Task: estimate the DFT-r2SCAN result for the (101) face of Tc2P (technetium phosphide) [Pnma] (remark: on (101), with the saddle 0.19 eV below the gas).
Answer: Ea(H2O(g) dissociative adsorption, r2SCAN) 0.00 eV

Q: What does r2SCAN+rVV10 give for gadolinium aluminum garnet (Gd3Al5O12) [Ia-3d]?
A: The bulk modulus B0 is 189 GPa.

Q: What does DFT-r2SCAN give for the (110) face of Ca2HfO4 (calcium hafnium oxide) [Pbam]?
A: The specific surface energy is 1.29 J/m2.

Q: What does r2SCAN+D4 give for Cu2BiSbSe2S2(103) surface [Pmn21]?
A: The specific surface energy is 0.43 J/m2.

Q: What does DFT-r2SCAN give for the (102) face of ScTaGe (scandium tantalum germanide) [Pnma]?
A: The specific surface energy is 1.86 J/m2.

Q: What does DFT-HSE06 give for CuK2AsS4 [I-4]?
A: The atomic volume is 25.1 Å³ per atom.

Task: estimate the DFT-r2SCAN result for TcCdAg23Sb7O32 [C2].
Answer: formation energy per atom -0.79 eV atom⁻¹

Task: estimate the r2SCAN+U result for MnTi4SnO12 (manganese titanium tin oxide) [Cmmm].
Answer: atomic volume 10.5 Å³ per atom

Task: estimate the r2SCAN+U result for Fe7CuSi4O16(010) surface [Pc] (on: cation).
Answer: ΔE_ads(H2O) at a metal/metalloid cation site -0.97 eV, ΔE_ads(NH3) at a metal/metalloid cation site -1.24 eV and H2O adsorption energy minus NH3 adsorption energy on a metal/metalloid cation 0.27 eV

Task: estimate the DFT-HSE06 result for GaBH4 [F-43m].
Answer: theoretical E_gap 4.38 eV

Q: What does DFT-r2SCAN give for Y5N6 (yttrium nitride) [I4/mmm]?
A: The formation energy per atom is -1.62 eV atom⁻¹.

Q: What does DFT-r2SCAN give for intermetallic BaMg4Ga [Pmma]?
A: The bulk modulus B0 is 30 GPa.

Task: estimate the DFT-r2SCAN result for intermetallic NaAuIn3Sn [Cmcm].
Answer: formation energy per atom -0.24 eV atom⁻¹

Q: What does a fit to the RPA's screening (on r2SCAN's bands) give for InCdBaLiSe4 [I-4]?
A: The screening parameter μ is 1.17 Å⁻¹.

Task: estimate the DFT-r2SCAN result for Hg3Hf3Sc5B12N [P3m1].
Answer: atomic volume 12.1 Å³ per atom

Task: estimate the DFT-r2SCAN result for Nb3Pd2Pt5Au2 [Cm].
Answer: total magnetic moment per atom 0.00 Bohr magnetons per atom

Task: estimate the DFT-r2SCAN result for Ca2LaV2O7 (calcium lanthanum vanadium oxide) [Cmc21].
Answer: total magnetic moment per atom 0.00 Bohr magnetons per atom

Task: estimate the DFT-r2SCAN result for Ni3CoTe8 (nickel cobalt telluride) [P-3m1].
Answer: elastic shear modulus 18 GPa and E 46 GPa

Q: What does DFT-r2SCAN give for intermetallic TaMo4Ga(131) surface [Cmmm]?
A: The specific surface energy is 2.49 J/m2.

Q: What does DFT-r2SCAN give for Mn8Si2B3(001) surface [Pmmn]?
A: The r2SCAN molecular adsorption energy of N2 is -0.96 eV.

Task: estimate the DFT-r2SCAN result for TaHfSrKN4 [P4/nmm].
Answer: ⟨γ⟩_Wulff 0.51 J/m2, fractional area of the dominant set of symmetry-equivalent faces on the Wulff polyhedron 71 %, ECS flatness 4.76, elongation ratio of the Wulff shape 1, sphericity of the equilibrium crystal shape 0.61 and 5 nm particle formation energy -1.214 eV atom⁻¹

Task: estimate the DFT-r2SCAN result for Zr8GeSi7 [P21/m].
Answer: density of states at the Fermi level 0.20 per eV per atom

Q: What does r2SCAN+rVV10 give for OsAlNCl6 [Pc]?
A: The atomic volume is 27.1 Å³ per atom.

Task: estimate the DFT-r2SCAN result for Cs2Mg5(BF4)12 [P-1].
Answer: formation energy per atom -3.27 eV atom⁻¹

Q: What does r2SCAN+U give for CsBa7Cu4As7O32S [Pm]?
A: The total magnetic moment per atom is 0.00 Bohr magnetons per atom.

Task: estimate the RPBE result for the (001) face of Pd3PbSnGe (palladium lead tin germanide) [Pnma] (slab: large).
Answer: RPBE ΔE_ads(*H) 0.15 eV, adsorption energy of CO calculated with the RPBE functional -0.70 eV and DFT-RPBE adsorption energy of atomic hydrogen minus that of CO 0.86 eV

Task: estimate the DFT-r2SCAN result for TaRhGe [Pnma].
Answer: formation energy per atom -0.59 eV atom⁻¹

Task: estimate the DFT-r2SCAN result for Dy3SbO6 [I213].
Answer: stabilisation energy of the self-trapped hole relative to the delocalised hole 0.87 eV and ε_STH − ε_VBM 2.00 eV

Task: estimate the DFT-r2SCAN result for Ta9S5 (tantalum sulfide) [Aem2].
Answer: elastic shear modulus 76 GPa and E 194 GPa

Task: estimate the DFT-r2SCAN result for Ti8Ga2C4Bi3 [R3].
Answer: atomic volume 17.3 Å³ per atom

Task: estimate the evGW0 result for Zn4Be16Se19 (zinc beryllium selenide) [I-4].
Answer: theoretical E_gap 3.80 eV

In the lab, BeTe (F-43m) shows a smallest direct gap of 4.1 eV (298 K) and a band gap of 2.8 eV (zinc blende, 300 K, indirect, optical reflection).
Task: estimate the DFT-HSE06 result for zinc-blende beryllium telluride.
Answer: theoretical direct band gap 4.49 eV and theoretical band gap with SOC 2.40 eV